DFT (PBEsol) run on tetragonal ordered Hf0.5Zr0.5B in P4/mmm, No. 123 (remark: without LO-TO splitting) finished: highest-frequency Γ mode without LO–TO splitting = 556 cm⁻¹